Computed values

Calculations on åkermanite (Ca2MgSi2O7) with DFT (r2SCAN) yield an electron occupation of the 3p subshell per silicon atom of 0.9, a mean energy of the filled silicon 3p states measured from the valence band edge of -3.53 eV, an electron occupation of the 2p subshell per oxygen atom of 5.3 and a mean energy of the filled oxygen 2p states measured from the valence band edge of -1.99 eV.